## trigonal Ga$_{3}$ScO$_{6}$ (space group P$\bar{3}$m1)
MACE-MPA-0 (machine-learned potential) results
lowest zone-center optical phonon frequency (negative if imaginary): 93.71 cm^-1

## CdHgTe2 (space group R3m)
DFT-PBE results
lowest zone-center optical phonon frequency (negative if imaginary): 23.47 cm^-1

## trigonal TiSiC$_{2}$ (space group P3m1), +0.5% uniaxial strain along [0001]
PET-MAD-S 1.6 (machine-learned potential) results
lowest zone-center optical phonon frequency (negative if imaginary): 233.8 cm^-1

## Tl4C3 (space group R-3m)
PET-OMat-S (machine-learned potential) results
lowest zone-center optical phonon frequency (negative if imaginary): -49.81 cm^-1